A slab model of the (311) surface of Pd (about 10 Å thick, with Cu for the outermost Pd) was studied in PBEsol, where its electronic density of states near the Fermi level (within about 0.2 eV) equals 1.661 states/eV per atom. SnZnN₂ (P-6m2) was studied in PBE, where its a-axis lattice constant equals 3.667 angstrom, its c-axis length equals 4.524 angstrom, its ρ_calc equals 6.684 g/cm³, its mean distance to the closest neighbouring atom equals 2.117 angstrom and its shortest interatomic contact equals 2.117 angstrom.